Simulation summary

MACE-MPA-0 (machine-learned potential) run on MgZrO3 in R-3, No. 148, (0001) surface, 9.4 Å film finished: γ_surf = 1.22 J/m²
GGA-PBEsol run on Ir3Rh2 in I4/mmm, No. 139, (110) surface, 7.6 Å film finished: γ_surf = 3.22 J/m²
HSE12s run on BaIrO5 in P-1, No. 2, (010) surface, 11.6 Å film (remark: doubtful: it includes the strain energy of another functional's geometry) finished: γ_surf = 0.31 J/m²
HSE run on LiLuSTe in P3m1, No. 156, (11-20) surface, 10.2 Å film finished: γ_surf = 0.58 J/m²
r2SCAN+SOC run on Ag4Zn2Ga5 in C2/m, No. 12, (001) surface, 12.6 Å film (remark: doubtful: it includes the strain energy of another functional's geometry) finished: γ_surf = 0.90 J/m²
r²SCAN run on Co3Cu in R-3m, No. 166, (11-20) surface, 6.1 Å film finished: γ_surf = 2.38 J/m²
DFT-LDA run on RbNa4I5 in C2/m, (010) surface, 6.9 Å film (remark: doubtful: it includes the strain energy of another functional's geometry) finished: γ_surf = 0.29 J/m²
BLYP run on Cs2CrF6 in Fm-3m, No. 225, (110) surface, 6.3 Å film finished: γ_surf = 0.15 J/m²